DFT results

compound  symmetry  case  method  remark  result
AgSr$_{2}$Te$_{4}$Y  P2/m, No. 10  -  optB88-vdW  -  m$_{h}$* (harmonic average over directions) 0.424 m0
Au$_{2}$IrMg$_{3}$  P4/mmm, No. 123  -  BEEF-vdW  -  mean density of states in a window of roughly ±0.2 eV centred on E$_{F}$ 0.294 states/eV per atom
ordered AlSiAs$_{0.75}$P$_{0.25}$  Cm, No. 8  -  DFT (r2SCAN)  -  mean nearest-neighbour (NN) distance of phosphorus for a coordination number of 4 2.367 angstrom; mean nearest-neighbour (NN) distance of arsenic for a coordination number of 4 2.433 angstrom
cadmium hafnate  Cmcm, No. 63  -  DFT (PBEsol)  -  formation energy per atom -2.4 eV/atom
C$_{3}$Nb$_{4}$Zr$_{2}$  P-3m1, No. 164  -  r²SCAN+SOC  -  mean density of states in a window of roughly ±0.2 eV centred on E$_{F}$ 0.766 states/eV per atom
C$_{3}$Nb$_{2}$W$_{2}$  R3m, No. 160  -  hybrid DFT (HSE06)  -  calculated electronic band gap 0.0 eV
Hg3Zn3Se4Te2  Cm  -  DFT (PBEsol)  -  mean atomic volume 27 Å³ per atom
BeZnS2  Pmn21  -  PET-OMAD-S (machine-learned potential)  -  shear modulus (VRH average) 45.88 GPa; VRH-averaged elastic modulus E 116.2 GPa; Poisson's ratio ν$_{H}$ in the Hill approximation 0.267; longitudinal sound speed in the polycrystalline material 6.436 km s⁻¹; v$_{t}$ (polycrystal) 3.631 km s⁻¹; elastic Debye temperature θ$_{D}$ 472.1 K
germanium diselenide  P6$_{3}$mc, No. 186  -  rVV10  doubtful: it relaxed to a cell whose proportions differ from the given one's by over 8%  lowest optical phonon frequency at Γ (imaginary shown as negative) 22.62 1/cm
CuHfInSe$_{3}$  Cmcm, No. 63  -  optB88-vdW  doubtful  m$_{h}$* (harmonic average over directions) 0.414 m0
LiNbO3-type zinc metatitanate  R3c, No. 161  +3% biaxial strain in the (0001) plane, other dimensions held  DFT (PBEsol)  without LO-TO splitting  top zone-centre optical mode 723 1/cm
Na2NiBr5  I4mm  -  SevenNet-l3i5 (machine-learned potential)  doubtful: it relaxed to a cell whose proportions differ from the given one's by over 8%; without LO-TO splitting  top zone-centre optical mode 230 1/cm